DFT results

formula	symmetry	functional	remark	ΔH_mix relative to ZrGe2 (Cmcm) and ZrSi2 (Cmcm) [meV/atom]
monoclinic ordered ZrSi1.25Ge0.75	Cm	DFT (r2SCAN)	doubtful: it includes the strain energy of another functional's geometry	11.98